r2SCAN with spin–orbit coupling + Boltzmann transport with a constant mean free path predicts that orthorhombic Al2Sr3Ge2 in Immm (r2SCAN structure, axes a < b < c) (remark: the same calculation in r2SCAN missed its lab check; so anisotropic that a polycrystal's value can lie far from the mean) has a low-field Hall coefficient R_0 for H ∥ a at T = 295 K of 0.131 ×10⁻¹⁰ m³/C, a weak-field ordinary Hall coefficient at 295 K with the magnetic field along the b axis of 1.62 ×10⁻¹⁰ m³/C, a weak-field ordinary Hall constant at 295 K for a c-axis field (positive if hole-like) of 4.58 ×10⁻¹⁰ m³/C and an ordinary Hall effect (OHE) coefficient averaged over orientations at 295 K (weak field, negative for electrons) of 2.11 ×10⁻¹⁰ m³/C.

LAK + Boltzmann transport with a constant mean free path gives hexagonal Ru6Nb7B8 in P6/m (r2SCAN structure) (remark: the same calculation in r2SCAN missed its lab check; a component's sign depends on the scattering that is assumed; so anisotropic that a polycrystal's value can lie far from the mean) a low-field Hall coefficient R_0 for H ∥ a at T = 295 K of 3.33 ×10⁻¹⁰ m³/C, a weak-field ordinary Hall constant at 295 K for a c-axis field (positive if hole-like) of -13.8 ×10⁻¹⁰ m³/C and an ordinary Hall effect (OHE) coefficient averaged over orientations at 295 K (weak field, negative for electrons) of -2.38 ×10⁻¹⁰ m³/C.

LAK + Boltzmann transport with a constant mean free path predicts that orthorhombic Bi4Cd3Ba2 in Cmce (r2SCAN structure, axes a < c < b) (remark: the same calculation in r2SCAN missed its lab check; without dispersion, so weakly bound layers or chains may lie too far apart; the mean Hall coefficient's sign depends on the scattering that is assumed; may not be converged; so anisotropic that a polycrystal's value can lie far from the mean) has a low-field Hall coefficient R_0 for H ∥ a at T = 295 K of 32.7 ×10⁻¹⁰ m³/C, a weak-field ordinary Hall coefficient at 295 K with the magnetic field along the b axis of 7.51 ×10⁻¹⁰ m³/C, a weak-field ordinary Hall constant at 295 K for a c-axis field (positive if hole-like) of 6.87 ×10⁻¹⁰ m³/C and an ordinary Hall effect (OHE) coefficient averaged over orientations at 295 K (weak field, negative for electrons) of 15.7 ×10⁻¹⁰ m³/C.

r2SCAN with spin–orbit coupling + Boltzmann transport with a constant relaxation time gives HgIn in R-3m (r2SCAN structure) (remark: the same calculation in r2SCAN missed its lab check on Hall coefficients for a constant mean free path) a low-field Hall coefficient R_0 for H ∥ a at T = 295 K of -0.464 ×10⁻¹⁰ m³/C, a weak-field ordinary Hall constant at 295 K for a c-axis field (positive if hole-like) of -0.303 ×10⁻¹⁰ m³/C and an ordinary Hall effect (OHE) coefficient averaged over orientations at 295 K (weak field, negative for electrons) of -0.410 ×10⁻¹⁰ m³/C.

PBEsol + Boltzmann transport with a constant mean free path predicts that monoclinic Pb2P3O10 in Cm (r2SCAN structure, axes c < a < b) (remark: the same calculation in r2SCAN missed its lab check; a component's sign depends on the scattering that is assumed; so anisotropic that a polycrystal's value can lie far from the mean) has an ordinary Hall effect (OHE) coefficient averaged over orientations at 295 K (weak field, negative for electrons) of 4.95 ×10⁻¹⁰ m³/C.

LAK + Boltzmann transport with a constant relaxation time gives TiNiSi-type AlPdY (r2SCAN structure, axes b < a < c) (remark: the same calculation in r2SCAN missed its lab check on Hall coefficients for a constant mean free path; a component's sign depends on the scattering that is assumed) a low-field Hall coefficient R_0 for H ∥ a at T = 295 K of 1.35 ×10⁻¹⁰ m³/C, a weak-field ordinary Hall coefficient at 295 K with the magnetic field along the b axis of -9.61 ×10⁻¹⁰ m³/C, a weak-field ordinary Hall constant at 295 K for a c-axis field (positive if hole-like) of 4.08 ×10⁻¹⁰ m³/C and an ordinary Hall effect (OHE) coefficient averaged over orientations at 295 K (weak field, negative for electrons) of -1.39 ×10⁻¹⁰ m³/C.

r2SCAN + Boltzmann transport with a constant mean free path gives BaNi2Si2 in Cmcm (r2SCAN structure, axes b < a < c) (remark: this method missed its lab check; the mean Hall coefficient's sign depends on the scattering that is assumed; the bands' parts of the mean Hall coefficient nearly cancel, so unequal scattering could change even its sign) a low-field Hall coefficient R_0 for H ∥ a at T = 295 K of -0.582 ×10⁻¹⁰ m³/C, a weak-field ordinary Hall coefficient at 295 K with the magnetic field along the b axis of 4.74 ×10⁻¹⁰ m³/C, a weak-field ordinary Hall constant at 295 K for a c-axis field (positive if hole-like) of -6.39 ×10⁻¹⁰ m³/C and an ordinary Hall effect (OHE) coefficient averaged over orientations at 295 K (weak field, negative for electrons) of -0.743 ×10⁻¹⁰ m³/C.

r2SCAN + Boltzmann transport with a constant mean free path predicts that tetragonal Al2Pd2La in P4/nmm (r2SCAN structure) (remark: this method missed its lab check; the mean Hall coefficient's sign depends on the scattering that is assumed; the bands' parts of the mean Hall coefficient nearly cancel, so unequal scattering could change even its sign; so anisotropic that a polycrystal's value can lie far from the mean) has a low-field Hall coefficient R_0 for H ∥ a at T = 295 K of -1.06 ×10⁻¹⁰ m³/C, a weak-field ordinary Hall constant at 295 K for a c-axis field (positive if hole-like) of 0.749 ×10⁻¹⁰ m³/C and an ordinary Hall effect (OHE) coefficient averaged over orientations at 295 K (weak field, negative for electrons) of -0.455 ×10⁻¹⁰ m³/C.

HSE06 + Boltzmann transport with a constant relaxation time gives orthorhombic RuTaB in Pmma (r2SCAN structure, axes b < c < a) (remark: the same calculation in r2SCAN missed its lab check on Hall coefficients for a constant mean free path; a component's sign depends on the scattering that is assumed; so anisotropic that a polycrystal's value can lie far from the mean) a low-field Hall coefficient R_0 for H ∥ a at T = 295 K of -0.125 ×10⁻¹⁰ m³/C, a weak-field ordinary Hall coefficient at 295 K with the magnetic field along the b axis of -8.70 ×10⁻¹⁰ m³/C, a weak-field ordinary Hall constant at 295 K for a c-axis field (positive if hole-like) of -1.39 ×10⁻¹⁰ m³/C and an ordinary Hall effect (OHE) coefficient averaged over orientations at 295 K (weak field, negative for electrons) of -3.40 ×10⁻¹⁰ m³/C.

PBEsol + Boltzmann transport with a constant relaxation time gives orthorhombic Ga2Mg5 in Ibam (r2SCAN structure, axes c < a < b) (remark: the same calculation in r2SCAN missed its lab check on Hall coefficients for a constant mean free path; the mean Hall coefficient's sign depends on the scattering that is assumed) a low-field Hall coefficient R_0 for H ∥ a at T = 295 K of -0.959 ×10⁻¹⁰ m³/C, a weak-field ordinary Hall coefficient at 295 K with the magnetic field along the b axis of -1.93 ×10⁻¹⁰ m³/C, a weak-field ordinary Hall constant at 295 K for a c-axis field (positive if hole-like) of 0.417 ×10⁻¹⁰ m³/C and an ordinary Hall effect (OHE) coefficient averaged over orientations at 295 K (weak field, negative for electrons) of -0.825 ×10⁻¹⁰ m³/C.

HSE06 + Boltzmann transport with a constant mean free path predicts that Zr3Hg in Pm-3n (r2SCAN structure) (remark: the same calculation in r2SCAN missed its lab check) has a normal Hall coefficient at 295 K (low field, negative for n-type conduction) of 1.39 ×10⁻¹⁰ m³/C.

HSE06 + Boltzmann transport with a constant mean free path gives C16 Zr2Ni in I4/mcm (r2SCAN structure) (remark: the same calculation in r2SCAN missed its lab check; the mean Hall coefficient's sign depends on the scattering that is assumed) a low-field Hall coefficient R_0 for H ∥ a at T = 295 K of 2.62 ×10⁻¹⁰ m³/C, a weak-field ordinary Hall constant at 295 K for a c-axis field (positive if hole-like) of -1.62 ×10⁻¹⁰ m³/C and an ordinary Hall effect (OHE) coefficient averaged over orientations at 295 K (weak field, negative for electrons) of 1.20 ×10⁻¹⁰ m³/C.

r2SCAN + Boltzmann transport with a constant relaxation time gives cubic Ni2Mo3N in P4132 (r2SCAN structure) (remark: this method missed its lab check on Hall coefficients for a constant mean free path; may not be converged) a normal Hall coefficient at 295 K (low field, negative for n-type conduction) of 1.70 ×10⁻¹⁰ m³/C.

LAK + Boltzmann transport with a constant relaxation time gives tetragonal In4K in I4/mmm (r2SCAN structure) (remark: the same calculation in r2SCAN missed its lab check on Hall coefficients for a constant mean free path; the mean Hall coefficient's sign depends on the scattering that is assumed; so anisotropic that a polycrystal's value can lie far from the mean) a low-field Hall coefficient R_0 for H ∥ a at T = 295 K of -2.13 ×10⁻¹⁰ m³/C, a weak-field ordinary Hall constant at 295 K for a c-axis field (positive if hole-like) of 1.96 ×10⁻¹⁰ m³/C and an ordinary Hall effect (OHE) coefficient averaged over orientations at 295 K (weak field, negative for electrons) of -0.769 ×10⁻¹⁰ m³/C.

HSE06 + Boltzmann transport with a constant mean free path predicts that hexagonal Tl2Ba in P63/mmc (r2SCAN structure) (remark: the same calculation in r2SCAN missed its lab check; the mean Hall coefficient's sign depends on the scattering that is assumed) has a low-field Hall coefficient R_0 for H ∥ a at T = 295 K of -17.2 ×10⁻¹⁰ m³/C, a weak-field ordinary Hall constant at 295 K for a c-axis field (positive if hole-like) of 24.2 ×10⁻¹⁰ m³/C and an ordinary Hall effect (OHE) coefficient averaged over orientations at 295 K (weak field, negative for electrons) of -3.44 ×10⁻¹⁰ m³/C.

r2SCAN + Boltzmann transport with a constant mean free path predicts that tetragonal Ni2CaGe2 in I4/mmm (r2SCAN structure) (remark: this method missed its lab check; the bands' parts of the mean Hall coefficient nearly cancel, so unequal scattering could change even its sign) has a low-field Hall coefficient R_0 for H ∥ a at T = 295 K of 0.234 ×10⁻¹⁰ m³/C, a weak-field ordinary Hall constant at 295 K for a c-axis field (positive if hole-like) of 0.862 ×10⁻¹⁰ m³/C and an ordinary Hall effect (OHE) coefficient averaged over orientations at 295 K (weak field, negative for electrons) of 0.443 ×10⁻¹⁰ m³/C.

HSE06 + Boltzmann transport with a constant mean free path predicts that C14 Laves phase Na2Cs in P63/mmc (r2SCAN structure) (remark: the same calculation in r2SCAN missed its lab check) has a low-field Hall coefficient R_0 for H ∥ a at T = 295 K of -10.8 ×10⁻¹⁰ m³/C, a weak-field ordinary Hall constant at 295 K for a c-axis field (positive if hole-like) of -0.254 ×10⁻¹⁰ m³/C and an ordinary Hall effect (OHE) coefficient averaged over orientations at 295 K (weak field, negative for electrons) of -7.28 ×10⁻¹⁰ m³/C.

LAK + Boltzmann transport with a constant mean free path predicts that tetragonal Ru2BaP2 in I4/mmm (r2SCAN structure) (remark: the same calculation in r2SCAN missed its lab check) has a low-field Hall coefficient R_0 for H ∥ a at T = 295 K of 3.99 ×10⁻¹⁰ m³/C, a weak-field ordinary Hall constant at 295 K for a c-axis field (positive if hole-like) of -1.38 ×10⁻¹⁰ m³/C and an ordinary Hall effect (OHE) coefficient averaged over orientations at 295 K (weak field, negative for electrons) of 2.20 ×10⁻¹⁰ m³/C.

r2SCAN + Boltzmann transport with a constant mean free path gives hexagonal Sn3Zr5P in P63/mcm (r2SCAN structure) (remark: this method missed its lab check; a component's sign depends on the scattering that is assumed) a low-field Hall coefficient R_0 for H ∥ a at T = 295 K of 9.31 ×10⁻¹⁰ m³/C, a weak-field ordinary Hall constant at 295 K for a c-axis field (positive if hole-like) of 1.20 ×10⁻¹⁰ m³/C and an ordinary Hall effect (OHE) coefficient averaged over orientations at 295 K (weak field, negative for electrons) of 6.61 ×10⁻¹⁰ m³/C.

HSE06 + Boltzmann transport with a constant mean free path predicts that orthorhombic PbAu2P2 in Cmcm (r2SCAN structure, axes a < c < b) (remark: the same calculation in r2SCAN missed its lab check) has a low-field Hall coefficient R_0 for H ∥ a at T = 295 K of 2.32 ×10⁻¹⁰ m³/C, a weak-field ordinary Hall coefficient at 295 K with the magnetic field along the b axis of 0.135 ×10⁻¹⁰ m³/C, a weak-field ordinary Hall constant at 295 K for a c-axis field (positive if hole-like) of 1.10 ×10⁻¹⁰ m³/C and an ordinary Hall effect (OHE) coefficient averaged over orientations at 295 K (weak field, negative for electrons) of 1.19 ×10⁻¹⁰ m³/C.

HSE06 + Boltzmann transport with a constant mean free path gives orthorhombic In2RhBa in Cmcm (r2SCAN structure, axes a < c < b) (remark: the same calculation in r2SCAN missed its lab check) a low-field Hall coefficient R_0 for H ∥ a at T = 295 K of -5.26 ×10⁻¹⁰ m³/C, a weak-field ordinary Hall coefficient at 295 K with the magnetic field along the b axis of 2.86 ×10⁻¹⁰ m³/C, a weak-field ordinary Hall constant at 295 K for a c-axis field (positive if hole-like) of 3.04 ×10⁻¹⁰ m³/C and an ordinary Hall effect (OHE) coefficient averaged over orientations at 295 K (weak field, negative for electrons) of 0.217 ×10⁻¹⁰ m³/C.

PBEsol + Boltzmann transport with a constant relaxation time predicts that γ-ZrH (r2SCAN structure) (remark: the same calculation in r2SCAN missed its lab check on Hall coefficients for a constant mean free path; the mean Hall coefficient's sign depends on the scattering that is assumed; so anisotropic that a polycrystal's value can lie far from the mean) has a low-field Hall coefficient R_0 for H ∥ a at T = 295 K of -1.28 ×10⁻¹⁰ m³/C, a weak-field ordinary Hall constant at 295 K for a c-axis field (positive if hole-like) of 0.541 ×10⁻¹⁰ m³/C and an ordinary Hall effect (OHE) coefficient averaged over orientations at 295 K (weak field, negative for electrons) of -0.673 ×10⁻¹⁰ m³/C.

LAK + Boltzmann transport with a constant relaxation time gives MnP-type PtGe in Pnma (r2SCAN structure, axes b < a < c) (remark: the same calculation in r2SCAN missed its lab check on Hall coefficients for a constant mean free path; the mean Hall coefficient's sign depends on the scattering that is assumed) a low-field Hall coefficient R_0 for H ∥ a at T = 295 K of 1.42 ×10⁻¹⁰ m³/C, a weak-field ordinary Hall coefficient at 295 K with the magnetic field along the b axis of -3.15 ×10⁻¹⁰ m³/C, a weak-field ordinary Hall constant at 295 K for a c-axis field (positive if hole-like) of 3.11 ×10⁻¹⁰ m³/C and an ordinary Hall effect (OHE) coefficient averaged over orientations at 295 K (weak field, negative for electrons) of 0.458 ×10⁻¹⁰ m³/C.

PBEsol + Boltzmann transport with a constant relaxation time gives hexagonal PbNiLu in P-62m (r2SCAN structure) (remark: the same calculation in r2SCAN missed its lab check on Hall coefficients for a constant mean free path; so anisotropic that a polycrystal's value can lie far from the mean) a low-field Hall coefficient R_0 for H ∥ a at T = 295 K of 1.70 ×10⁻¹⁰ m³/C, a weak-field ordinary Hall constant at 295 K for a c-axis field (positive if hole-like) of 36.8 ×10⁻¹⁰ m³/C and an ordinary Hall effect (OHE) coefficient averaged over orientations at 295 K (weak field, negative for electrons) of 13.4 ×10⁻¹⁰ m³/C.